ScO2 (space group C2/m)
functional: MACE-MPA-0 (machine-learned potential)
average volume per atom: 11 Å³/atom